First-principles data

Calculations on the gas-phase ligand exchange NbF5 + BCl3 → NbClF4 + BCl2F with ωB97M-V//ωB97X-D3(BJ) (remark: not checked against measurements) yield a ΔH_rxn at 298 K of -30.2 kJ mol⁻¹, a ΔG_r at 1 bar and 100 °C of -36.4 kJ mol⁻¹, a ΔG_r at 1 bar and 200 °C of -37.9 kJ mol⁻¹, a ΔG_r at 1 bar and 300 °C of -39.3 kJ mol⁻¹ and a ΔG_r at 1 bar and 400 °C of -40.8 kJ mol⁻¹.